DFT results

Q: What does PBEsol+D3(BJ) give for Rb2SrF2I2 (space group I4/mmm) (on the lattice of Rb2CaF2I2)?
A: The average electron effective mass is 0.33 m0.